Calculated properties

CrTi4Sb2 in I4/mcm | r2SCAN | single-crystal elastic constant C11 160 GPa | single-crystal elastic constant C12 41.9 GPa | single-crystal elastic constant C13 37.7 GPa | single-crystal elastic constant C33 143 GPa | single-crystal elastic constant C44 46.9 GPa | single-crystal elastic constant C66 70.7 GPa
GaNiZnO4 in C2/c | HSE06 | highest Ni on-site moment magnitude within atom-centered spheres 0.90 μ_B | highest O on-site moment magnitude within atom-centered spheres 0.10 μ_B
chalcopyrite SnZnP2 | r2SCAN | V_zz(P) -6.65 ×10²¹ V/m² | P quadrupolar asymmetry parameter η_Q 0.66
C12H14Br2N2PdS in P-1 | r2SCAN+rVV10 | electron effective mass 2.20 m0
Zn3Pd8P2 in Cmmm | r2SCAN | real permittivity ε′ at 633 nm -6.9 | ε″(633 nm) 19
Y3Ni2Ga9 in Immm | r2SCAN | ħω_p 4.01 eV | rms band velocity at the Fermi level 6.04 ×10⁵ m/s | product of resistivity and mean free path 19.5 ×10⁻¹⁶ Ω m² | ħω_p,min 2.73 eV | ω_p,max 4.61 eV | ρ_0λ along the best axis 15.8 ×10⁻¹⁶ Ω m²
GaZn2CoBa in P4/mmm | r2SCAN (remark: metallic, and in good metals electrons carry most of the heat) | K/μ 1.63 | longitudinal sound velocity v_L 4.28 km s⁻¹ | shear-wave speed c_s 2.48 km s⁻¹ | Debye sound velocity v_D 2.75 km s⁻¹ | Θ_D 297 K | κ_min 0.68 W/(m K)
CuCaRbH4 in P21/m | r2SCAN | calculated E_g^dir 2.92 eV
GaFeNi2 in P4/mmm | r2SCAN | reflectance at a wavelength of 450 nm 61 % | reflectance at a wavelength of 550 nm 57 % | reflectance at a wavelength of 633 nm 58 % | reflectance at a wavelength of 650 nm 59 %
Cu2Y3Si3 in Cmcm | r2SCAN | reflectance at a wavelength of 450 nm 40 % | reflectance at a wavelength of 550 nm 46 % | reflectance at a wavelength of 633 nm 48 % | reflectance at a wavelength of 650 nm 48 %
Zn2Pt2Y in P21/m | r2SCAN | width of the photon-energy range with hyperbolic dispersion 0.00 eV | ⟨ε_2^inter⟩ (800–2500 nm) 40
Ce2ONS in P3m1 | r2SCAN | E_f -2.7 eV/atom
Al2GaPtLa in I4mm | r2SCAN | electronic DOS at the Fermi energy 0.48 per eV per atom
MgCu3K2F12 in R-3m | r2SCAN | first-neighbor distance r(Cu–F) 1.87 Å | first-neighbor distance r(Mg–F) 1.97 Å | first-neighbor distance r(K–F) 2.83 Å
Nb2MnO6 in C2/m | r2SCAN+U | pressure derivative of the band gap -58.7 meV/GPa | calculated band gap volume deformation potential 6.61 eV | calculated dE_g^dir/d ln V 6.87 eV | slope of ln(magnetic moment) vs. ln(volume) 0.06 | bulk modulus 113 GPa
Mn2AuSe4 in Fd-3m | HSE06 | calculated E_g (one spin channel) 1.07 eV
Tl5AtBr8 in I-4 | r2SCAN+rVV10 | first-neighbor distance r(At–Br) 2.76 Å | first-neighbor distance r(Tl–Br) 3.08 Å
Ba2CrUO6 in Fm-3m | r2SCAN+U | electron effective mass m_n* (density of states) 9.2 m0 | conduction band effective density of states N_c at 300 K 7e+20 cm^-3 | energy offset of the next same-spin conduction band 0.17 eV | density of states effective mass of holes 19 m0 | 300 K effective density of valence-band states N_V 2.1e+21 cm^-3 | splitting between the top valence band and the next same-spin band 0.16 eV
PtCoMo2 in Pmmm | r2SCAN | absolute local spin moment on Co including SOC 1.58 μ_B
W2Ti4C3P3 in C2/c | r2SCAN | interband ε_2 at 0.5 eV 51 | interband ε_2 at 0.75 eV 40 | interband ε_2 at 1 eV 34 | interband ε_2 at 1.25 eV 31 | interband ε_2 at 1.5 eV 26 | interband ε_2 at 2 eV 21
AlZn2Rh4Hf in P4/mmm | r2SCAN | ⟨V_Bader⟩(Hf) 11.8 Å3 | ⟨V_Bader⟩(Rh) 18.4 Å3 | ⟨V_Bader⟩(Zn) 11.0 Å3 | ⟨V_Bader⟩(Al) 5.8 Å3
Bi2AcNa3S6 in C2/m | r2SCAN+rVV10 | E_f -1.3 eV/atom
SmKP2S6 in P21 | r2SCAN shifted to the HSE06 gap | n_b(589 nm) 2.32 | principal index of refraction at λ = 589 nm with vibration direction 42° from c 2.35 | index of refraction at 589 nm along a principal axis tilted 45° from a 2.39
InTiHfN in P-3m1 | r2SCAN | reflectance at a wavelength of 450 nm 51 % | reflectance at a wavelength of 550 nm 54 % | reflectance at a wavelength of 633 nm 55 % | reflectance at a wavelength of 650 nm 55 %